First-principles data

Compound  Space group  Case  Functional  Remark  Result
triclinic GeSnSi4N8  P1  under uniaxial strain of +1.2% in the [100] direction  GFN1-xTB (tight binding)  doubtful  harmonic average of the effective mass of holes over crystal directions 3.392 m_0
CdI2-type hafnium disulfide  -  under uniaxial strain of -2% in the [1-100] direction  PBE+D3(BJ)  -  harmonic average of the effective mass of holes over crystal directions 0.580 m_0; strain energy per atom 3.955 meV atom⁻¹; uniaxial tensile stress (negative in compression) -2.855 GPa